Computed values

Compound	Case	Method	Remark	Doublet-state electronic energy with respect to the quartet state [eV]
gaseous MoO(OH)	name: hydroxooxomolybdenum	PBE0-D3(BJ)//ωB97X-D3(BJ)	the doublet is spin-contaminated, so the true gap may differ much	0.59
gaseous W(NtBu)(NMe2)	name: (tert-butylimido)(dimethylamido)tungsten	ωB97M-V//ωB97X-D3(BJ)	the doublet is spin-contaminated, so the true gap may differ much; a ground state's spin is unsure	0.07
gaseous RhF⁻	quartet, anion of: rhodium monofluoride	PBE0-D3(BJ)//ωB97X-D3(BJ)	the doublet is spin-contaminated, so the true gap may differ much; a ground state's spin is unsure	0.06
gaseous Ir(dmae)⁻	quartet, anion of: (2-dimethylaminoethoxo)iridium	B2GP-PLYP-D3(BJ)//ωB97X-D3(BJ)	a ground state's spin is unsure	0.25
gaseous MoCl3(OiPr)⁻	quartet, anion of: trichloro(isopropoxo)molybdenum	B2GP-PLYP-D3(BJ)//ωB97X-D3(BJ)	the doublet is spin-contaminated, so the true gap may differ much	0.58
gaseous NiOBr	name: bromooxonickel	PBE0-D3(BJ)//ωB97X-D3(BJ)	the doublet is spin-contaminated, so the true gap may differ much	0.31
gaseous Ni(OMe)2⁺	quartet, cation of: dimethoxonickel	B2GP-PLYP-D3(BJ)//ωB97X-D3(BJ)	the doublet is spin-contaminated, so the true gap may differ much; a ground state's spin is unsure	-0.07
gaseous Ta(SH)⁻	quartet, anion of: (sulfanyl)tantalum	ωB97M-V//ωB97X-D3(BJ)	the doublet is spin-contaminated, so the true gap may differ much	0.53
gaseous Mo(MeCp)(NO)⁻	quartet, anion of: (methylcyclopentadienyl)(nitrosyl)molybdenum	PBE0-D3(BJ)//ωB97X-D3(BJ)	the doublet is spin-contaminated, so the true gap may differ much	0.41
gaseous MoH2F2⁻	quartet, anion of: difluorodihydridomolybdenum	B2GP-PLYP-D3(BJ)//ωB97X-D3(BJ)	a ground state's spin is unsure	0.17
gaseous NiO(OH)	name: hydroxooxonickel	r²SCAN-D4//ωB97X-D3(BJ)	the doublet is spin-contaminated, so the true gap may differ much	0.39
gaseous IrI⁻	quartet, anion of: iridium monoiodide	ωB97M-V//ωB97X-D3(BJ)	a ground state's spin is unsure	0.04
gaseous MoO(NMe2)	name: (dimethylamido)oxomolybdenum	r²SCAN-D4//ωB97X-D3(BJ)	the doublet is spin-contaminated, so the true gap may differ much	0.49
gaseous W(O)H	name: hydridooxotungsten	B2GP-PLYP-D3(BJ)//ωB97X-D3(BJ)	the doublet is spin-contaminated, so the true gap may differ much	0.28
gaseous Re(O)Me⁺	quartet, cation of: methyloxorhenium	ωB97M-V//ωB97X-D3(BJ)	the doublet is spin-contaminated, so the true gap may differ much; a ground state's spin is unsure	0.14
gaseous Ta(NMe2)⁻	quartet, anion of: (dimethylamido)tantalum	B2GP-PLYP-D3(BJ)//ωB97X-D3(BJ)	the doublet is spin-contaminated, so the true gap may differ much	0.56